Calculated properties

1. fresnoite (Ba2TiSi2O8): PBEsol formation energy per atom -3.10 eV/atom
2. hexagonal AgTaS2 in P6_3/mmc, No. 194: r2SCAN+rVV10 formation energy per atom -0.90 eV/atom
3. Ba4N2HI in R-3m: r2SCAN+rVV10 formation energy per atom -1.01 eV/atom
4. LaC in I4/mmm: r2SCAN formation energy per atom 0.24 eV/atom
5. monoclinic KYSiS4 in P2_1, No. 4: r2SCAN formation energy per atom -1.65 eV/atom
6. trigonal CdAs2O6 (cadmium metaarsenate) in P-31m, No. 162: r2SCAN formation energy per atom -1.41 eV/atom
7. rhombohedral Bi2Cu2HgS5 in R3m, No. 160: r2SCAN+rVV10 formation energy per atom -0.30 eV/atom
8. K2TiNiH6 in P-3m1: r2SCAN+rVV10 formation energy per atom -0.23 eV/atom